First-principles data

[PBE0-D3(BJ)] gas-phase reaction As(NCO)3 → As(NCO)2 + NCO: As-N bond distance to the departing ligand in the reactant complex = 1.840 Å, total Wiberg-Mayer bond order to the leaving ligand = 0.81, relaxed force constant (1/compliance constant) of the scissile bond = 274 N/m, net Bader charge on the leaving group in the reactant = -0.58 e, non-ZPE-corrected dissociation energy to fragments in their unrelaxed geometries = 334 kJ mol⁻¹
[PBE0-D3(BJ)] the gas-phase reaction AsCl2(NHMe) → AsCl2 + NHMe: As-N bond distance to the departing ligand in the reactant complex = 1.802 Å, total Wiberg-Mayer bond order to the leaving ligand = 1.02, relaxed force constant (1/compliance constant) of the scissile bond = 325 N/m, net Bader charge on the leaving group in the reactant = -0.42 e, non-ZPE-corrected dissociation energy to fragments in their unrelaxed geometries = 285 kJ mol⁻¹
[PBE0-D3(BJ)] gas-phase reaction AsH2(NiPr2) → AsH2 + NiPr2: As-N bond distance to the departing ligand in the reactant complex = 1.841 Å, total Wiberg-Mayer bond order to the leaving ligand = 0.94, relaxed force constant (1/compliance constant) of the scissile bond = 298 N/m, net Bader charge on the leaving group in the reactant = -0.46 e, non-ZPE-corrected dissociation energy to fragments in their unrelaxed geometries = 240 kJ mol⁻¹